compound, symmetry, functional, result
NiIrSb6, C2/m, r2SCAN+rVV10, density of states at the Fermi energy including spin-orbit interaction 0.39 per eV per atom
Cu2SnP, Pmmn, DFT (r2SCAN), density of states at the Fermi energy including spin-orbit interaction 0.42 per eV per atom
Ni4TaTi, P4/mmm, DFT (r2SCAN), density of states at the Fermi energy including spin-orbit interaction 0.41 per eV per atom; atomisation energy per atom including spin-orbit effects 5.42 eV atom⁻¹
Au15Ba2Pd2, R-3m, DFT (r2SCAN), density of states at the Fermi energy including spin-orbit interaction 0.28 per eV per atom